At the DFT (r2SCAN) level, Au on Al's site in InAl3P4 (space group P-43m) (an ordered alloy) shows a distance from the Au atom to its nearest neighbour, P (charge +2) of 2.41 Å, a displacement of the Au atom from the lattice site (charge +2) of 0.06 Å, a distance from the Au atom to its nearest neighbour, P (charge +1) of 2.42 Å, a displacement of the Au atom from the lattice site (charge +1) of 0.07 Å, a distance from the Au atom to its nearest neighbour, P (charge -1) of 2.45 Å and a displacement of the Au atom from the lattice site (charge -1) of 0.00 Å.